With r²SCAN, we obtain for cubic Al2Pt (Fm-3m) (CaF2-type, (100) biaxial tension, equal in-plane strains, zero out-of-plane normal stress) a mean in-plane Cauchy stress at a biaxial strain of 0.8% of 1.30 GPa, a mean in-plane Cauchy stress at a biaxial strain of 2% of 3.30 GPa, a mean in-plane Cauchy stress at a biaxial strain of 4% of 6.80 GPa, a mean in-plane Cauchy stress at a biaxial strain of 6% of 10.3 GPa, a mean in-plane Cauchy stress at a biaxial strain of 8% of 13.4 GPa and a mean in-plane Cauchy stress at a biaxial strain of 10% of 16.2 GPa.
Calculations on Al3Sc (Pm-3m) (L12 structure, in biaxial tension in (111), equal strains in the plane, free along its normal) with RPBE (remark: past the first instability in r2SCAN) yield a mean in-plane Cauchy stress at a biaxial strain of 24% of 12.2 GPa and a mean in-plane Cauchy stress at a biaxial strain of 26% of 11.7 GPa.
Calculations on GeTe (R3m) (polar rhombohedral structure, in biaxial tension in (10-10), equal strains in the plane, free along its normal) with r²SCAN (remark: past the first instability in r2SCAN) yield a mean in-plane Cauchy stress at a biaxial strain of 6% of 2.52 GPa, a mean in-plane Cauchy stress at a biaxial strain of 8% of 2.97 GPa, a mean in-plane Cauchy stress at a biaxial strain of 10% of 3.31 GPa, a mean in-plane Cauchy stress at a biaxial strain of 12% of 3.54 GPa, a mean in-plane Cauchy stress at a biaxial strain of 14% of 3.68 GPa and a mean in-plane Cauchy stress at a biaxial strain of 16% of 3.78 GPa.